Formula, Case, Method, Remark, Result
F/Ge(100)-(2×1) with F-Ge-Ge-F dimers, "etch step (*Ge)2(*GeF)GeF + H2O(g) → (*Ge)2GeF(OH) + *GeHF (H2O breaking the Ge-Ge dimer bond), 1.28 nm² surface cell", r2SCAN+rVV10, this method missed its lab check on barriers, intrinsic activation barrier (referenced to the adsorbed reactants) 0.84 eV; TS energy relative to isolated reactants 0.09 eV; reverse activation energy 0.86 eV
α-cristobalite SiO₂(101) with 4.9 Q3 silanols (single Si-OH) per nm², "reaction O-Fe(iPr-amd)* + H2S → O-Fe(SH)* + HiPr-amd (co-reactant's ligand exchange; following O-H* + Fe(iPr-amd)2 → O-Fe(iPr-amd)* + HiPr-amd; the grafted Fe is bonded to one O and one OH of the surface; iPr-amd = N,N'-diisopropylacetamidinato), 1.63 nm² surface cell", rev-vdW-DF2//r2SCAN+rVV10, r2SCAN+rVV10 missed its lab check on barriers, "transition-state energy relative to the adsorbed state 0.26 eV; ETS relative to separated reactants -0.33 eV; reverse reaction barrier relative to the adsorbed product state 1.18 eV; Ea,overall incl. desorption (largest energy increase from any state to a later one) 1.74 eV"
F/Si(100)-(2×1) with F-Si-Si-F dimers, "etch step F2(g) → F (on a further Si) + F (on the site's neighbour Ge and the site's own Si), with the surface's Ge-Si (the named bond) parted (the first reaction of F2 near the Si-Ge back bond of (*Ge)(*Si)(*SiF)SiF; Ge in place of one of the site's Si neighbours), 1.18 nm² surface cell", r2SCAN+rVV10, this method missed its lab check on barriers; another bond may react more easily; no saddle was found; the barrier from the intact adsorbed state is unknown, activation energy relative to the start of the reaction path 0.00 eV
"a-Si₃N₄ (NH₂ areal density = 4.3 nm⁻², NH areal density = 4.3 nm⁻²)", "etch step (*N)2(*NH)Si(OH) + H2O(g) → (*N)(*NH)Si(OH)2 + *NH (H2O breaking the Si-N back bond (to *N)), cleavage of the 1.86 Å bond of the Si initially coordinated by O at 1.64 Å and N at 1.71, 1.79 and 1.86 Å, cell area 1.16 nm²", rev-vdW-DF2//r2SCAN+rVV10, "r2SCAN+rVV10 missed its lab check on barriers; a higher saddle may lie on the way; its edge-sharing tetrahedra may be unusually reactive; one patch of a glass that a learned potential made; one site of one small amorphous model; the surface is metastable, as it has a lower form", intrinsic activation barrier (referenced to the adsorbed reactants) 1.54 eV; TS energy relative to isolated reactants 0.80 eV; reverse activation energy 2.44 eV
Si(001)-(2×1):H, "reaction CH3(g) + H* → CH4(g) (abstraction by a radical) at a surface Ge atom next to Si, 2.36 nm² supercell", HSE06-D3(BJ)//r2SCAN+rVV10 with a ωB97M-V cluster correction, r2SCAN+rVV10 missed its lab check on barriers, transition-state energy above the adsorbed reactants 0.11 eV; TS energy relative to isolated reactants -0.04 eV; reverse barrier height measured from the adsorbed product state 1.69 eV; overall ΔE‡ including the desorption step (greatest rise from any state to any that follows it) 0.15 eV
"fluorinated alpha-Al₂O₃(0001), 15.3 F/nm²", "ligand transfer F* + SiCl4 → Cl* + SiFCl3, which hands Cl to a top Al atom (originally bonded to 3 O and 3 F; already with 2 Cl in place of as many F), 1.37 nm² surface cell", ωB97M-V//r2SCAN+rVV10, r2SCAN+rVV10 missed its lab check on barriers; a higher saddle may lie on the way; a lower path may exist; a surface atom is also pulled from its site, "ΔE‡ relative to the adsorbed state 2.76 eV; transition state energy with respect to the separated reactants 2.37 eV; activation energy of the reverse reaction, measured from the adsorbed products 1.16 eV; Ea,overall (largest rise from any state to a later one, incl. desorption) 2.76 eV"